When a free-standing (101) film of 5 cation layers cut from tetragonal (P42/nmc) ZrO2 (indexed on a 3.6 × 3.6 × 5.2 Å cell, at +3% biaxial strain, bare) is calculated with r2SCAN+rVV10 (remark: not checked against measurements; it may have no barrier to the lower form; only metastable), the surface stress along the cell's 7.41 Å edge (positive if tensile) is 2.67 N/m, the surface stress perpendicular to the cell's 7.41 Å edge (positive if tensile) is 2.68 N/m and the magnitude of the shear surface stress along the cell's 7.41 Å edge is 1.04 N/m.